- lone Ru adatom on stepped Cu(111) at the B step (triangular microfacet): PBEsol (remark: the adatom is metastable, as it's lower once it enters or rearranges the surface) total-energy difference, adatom at the base of the step minus adatom on the terrace -1.139 eV